First-principles data

1. methylated amorphous SiO2 as a model for SiOCH, with 2.8 Si–CH3 nm⁻² and 1.4 OH nm⁻², reaction Ru(tmm)(CO)3 → Ru(tmm)(CO)2* + CO (Ru(tmm)(CO)3 = tricarbonyl(trimethylenemethane)ruthenium) at a full inhibitor layer of 1,3-dimethylimidazol-2-ylidene (bound by IMe + H* → C5H9N2*; 0.7 per nm²), 1.45 nm² cell, gas at 10 Pa: transition-state theory on HSE06-D3(BJ)//r2SCAN+rVV10 (remark: not checked against measurements; one patch of a glass that a learned potential made; the slab may have a lower form; with estimated vibrations) Ea,des of the gaseous product at 250 °C (Arrhenius) 0.19 eV, log10(k_des/s⁻¹) of the gaseous product at 250 °C 12.2
2. a-Si3N4 with an areal density of 4.3 per nm² for NH2 and 4.3 per nm² for NH, reaction N-H* + MoO2Cl2 → N-MoO2Cl* + HCl at a full inhibitor layer of CF3C2H4SH (bound by CF3C2H4SH + NH2* → C3H4SF3* + NH3; 3.4 per nm²), less one molecule per cell,, 1.16 nm² cell, gas at 10 Pa: transition-state theory on r2SCAN+rVV10 (remark: not checked against measurements; its edge-sharing tetrahedra may be unusually reactive; one patch of a glass that a learned potential made; the reference layer relaxed to a lower form; the slab has a lower form; with estimated vibrations) Ea,des of the gaseous product at 400 °C (Arrhenius) 0.48 eV, log10 of the frequency factor for desorption of the gaseous product in s⁻¹ at 400 °C 16.0, log10(k_des/s⁻¹) of the gaseous product at 400 °C 12.4
3. a-HfO2 slab with 6.7 surface OH per nm², reaction O-H* + GeH4 → O-GeH3* + H2, 1.19 nm² cell, gas at 10 Pa: transition-state theory on HSE06-D3(BJ)//r2SCAN+rVV10 (remark: not checked against measurements; one patch of a glass that a learned potential made) Ea,des of the gaseous product at 250 °C (Arrhenius) 0.02 eV, log10(k_des/s⁻¹) of the gaseous product at 250 °C 12.6